DFT results

Within r2SCAN, orthorhombic Nb<sub>5</sub>Pt [Cmmm] is found to have a mass per unit volume of 10.48 g/cm3, a ⟨d<sub>NN</sub>⟩ of 2.793 angstrom, a lattice constant a of 4.626 angstrom, a b-axis length of 13.54 angstrom, a lattice parameter c of 3.335 angstrom and a mean radius of the first coordination shell around the niobium site of 2.994 angstrom.
trigonal MgZn<sub>2</sub>S<sub>3</sub> [P3m1] was studied in HSE06, where its mass per unit volume equals 3.333 g/cm3, its ⟨d<sub>NN</sub>⟩ equals 2.370 angstrom, its lattice constant a equals 3.890 angstrom, its lattice parameter c equals 19.10 angstrom and its average distance from the Zn site to its 4 nearest neighbors equals 2.367 angstrom.
tetragonal SrPdAuAg [I-4m2] was studied in r2SCAN, where its mass per unit volume equals 10.03 g/cm3, its ⟨d<sub>NN</sub>⟩ equals 3.066 angstrom, its lattice constant a equals 4.393 angstrom, its lattice parameter c equals 8.556 angstrom and its average distance from the Sr site to its 12 nearest neighbors equals 3.080 angstrom.
Within HSE06, tetragonal CsK<sub>2</sub>OI [P4/mmm] is found to have a mass per unit volume of 3.437 g/cm3, a ⟨d<sub>NN</sub>⟩ of 2.973 angstrom, a lattice constant a of 5.413 angstrom, a lattice parameter c of 5.837 angstrom, an average nearest-neighbor distance around K (CN = 2) of 2.707 angstrom and an average nearest-neighbor distance around Cs (CN = 2) of 2.918 angstrom.
Within r2SCAN, rhombohedral Ca<sub>4</sub>As<sub>2</sub>HBr [R-3m] is found to have a mass per unit volume of 3.182 g/cm3, a ⟨d<sub>NN</sub>⟩ of 2.911 angstrom, a lattice constant a of 4.294 angstrom, a lattice parameter c of 38.34 angstrom and an average distance from the Ca site to its 6 nearest neighbors of 2.958 angstrom.
orthorhombic CsKAuP [Ama2] was studied in r2SCAN, where its mass per unit volume equals 5.165 g/cm3, its ⟨d<sub>NN</sub>⟩ equals 2.933 angstrom, its lattice constant a equals 6.532 angstrom, its b-axis length equals 7.582 angstrom, its lattice parameter c equals 10.38 angstrom and its average distance from the Cs site to its 15 nearest neighbors equals 3.829 angstrom.
Within r2SCAN, monoclinic Lu<sub>4</sub>PAsBiSb [P2/m] is found to have a mass per unit volume of 9.380 g/cm3, a ⟨d<sub>NN</sub>⟩ of 2.871 angstrom, a lattice constant a of 7.129 angstrom, a b-axis length of 4.117 angstrom, a lattice parameter c of 7.255 angstrom and a ∠(a, c) of the conventional cell of 109.1 °.
Within r2SCAN, CsN3 [P4/mmm] is found to have a mass per unit volume of 3.185 g/cm3, a ⟨d<sub>NN</sub>⟩ of 1.708 angstrom, a lattice constant a of 3.999 angstrom, a lattice parameter c of 5.703 angstrom and an average distance from the Cs site to its 8 nearest neighbors of 3.283 angstrom. Experimentally, CsN3 (I4/mcm) has a density of 3.5 g/cm³ (approximate).
Within r2SCAN, cubic Ru<sub>3</sub>Pt [Pm-3m] is found to have a mass per unit volume of 14.81 g/cm3, a ⟨d<sub>NN</sub>⟩ of 2.703 angstrom, a lattice constant a of 3.823 angstrom, an average nearest-neighbor distance around Pt (CN = 12) of 2.703 angstrom and an average nearest-neighbor distance around Ru (CN = 12) of 2.703 angstrom.
Within PBEsol, YScTa [I4mm] is found to have a mass per unit volume of 7.514 g/cm3, a ⟨d<sub>NN</sub>⟩ of 3.019 angstrom, a lattice constant a of 3.083 angstrom, a lattice parameter c of 14.63 angstrom and an average distance from the Ta site to its 12 nearest neighbors of 3.084 angstrom.
Within HSE06, cubic SnC<sub>2</sub>N<sub>4</sub> [Pn-3m] is found to have a mass per unit volume of 1.715 g/cm3, a ⟨d<sub>NN</sub>⟩ of 1.307 angstrom, a lattice constant a of 7.275 angstrom and an average distance from the Sn site to its 4 nearest neighbors of 1.950 angstrom.
Within PBEsol, Cs4GaI5 [I4] is found to have a mass per unit volume of 3.993 g/cm3, a ⟨d<sub>NN</sub>⟩ of 3.432 angstrom, a lattice constant a of 11.65 angstrom, a lattice parameter c of 7.575 angstrom and an average nearest-neighbor distance around Cs (CN = 6) of 3.792 angstrom.
Within r2SCAN, TlGaCl3F3 [P1] is found to have a mass per unit volume of 4.753 g/cm3, a ⟨d<sub>NN</sub>⟩ of 2.129 angstrom, a lattice constant a of 5.446 angstrom, a b-axis length of 5.901 angstrom, a lattice parameter c of 6.024 angstrom and an average nearest-neighbor distance for fluorine atoms of 1.855 angstrom.
LaO2 [I4/mmm] was studied in r2SCAN, where its mass per unit volume equals 6.933 g/cm3, its ⟨d<sub>NN</sub>⟩ equals 2.144 angstrom, its lattice constant a equals 3.465 angstrom, its lattice parameter c equals 6.819 angstrom and its mean radius of the first coordination shell around the oxygen site equals 2.014 angstrom.
RbAg2H3 [Immm] was studied in r2SCAN, where its mass per unit volume equals 5.535 g/cm3, its ⟨d<sub>NN</sub>⟩ equals 2.065 angstrom, its lattice constant a equals 3.326 angstrom, its b-axis length equals 5.201 angstrom, its lattice parameter c equals 10.55 angstrom and its average distance from the Ag site to its 5 nearest neighbors equals 2.197 angstrom.
Rb2TeI6 [Fm-3m] was studied in r2SCAN, where its mass per unit volume equals 4.317 g/cm3, its ⟨d<sub>NN</sub>⟩ equals 3.219 angstrom, its lattice constant a equals 11.77 angstrom and its average distance from the Rb site to its 12 nearest neighbors equals 4.162 angstrom.